* MgCd2Zn2O5 [I-4m2], +1.6% biaxial strain in the (001) plane: HSE06 hybrid DFT theoretical band gap 1.96 eV
* Y₆Rh₂Al₅SnGe₄ [Amm2]: MS-B86bl theoretical band gap 0.00 eV
* Ti2AlC [R3m], on the lattice of Ti2GaC: DFT (PBEsol) theoretical band gap 0.00 eV; vs experiment: unstrained Ti2AlC (MAX phase): band gap 0 eV (metallic, no gap)
* Pt₅PdZn₄ [P4/mmm]: BEEF-vdW theoretical band gap 0.00 eV
* Mg7Pb [P-6m2]: HSE06 hybrid DFT theoretical band gap 0.00 eV
* ScTiPbN [P-3m1]: r2SCAN meta-GGA theoretical band gap 0.00 eV
* BaMgAgGa [R3m], +3.6% strain along [0001], no Poisson relaxation: DFT-LDA theoretical band gap 0.00 eV
* L12 Ni3Ge [Pm-3m], at 9 GPa: MS-B86bl theoretical band gap 0.00 eV
* C₂₆H₂₈N₄O₂ [P2₁/c], at 0.5 GPa: DFT-LDA theoretical band gap 1.88 eV
* BaCrMoO6 [Cm]: PBEsol+DMFT theoretical band gap 0.57 eV
* Ba₂AlSnP [P2₁/m]: HSE06 hybrid DFT theoretical band gap 0.50 eV
* La₄SnPbO₁₀ [P2/m], +3% axial strain in the [010] direction: TASK theoretical band gap 2.05 eV
* TiSnPtS₆ [R3]: PBEsol+SOC theoretical band gap 0.55 eV
* In4AlP4As [R3m], -1% biaxial strain in the (11-20) plane: DFT (PBEsol) theoretical band gap 0.50 eV
* Zn₂SSe [Cm]: DFT (PBEsol) theoretical band gap 1.59 eV
* Ac2HfN2Se2 [I4/mmm], on the lattice of Ac2HfN2S2: revPBE0 theoretical band gap 2.68 eV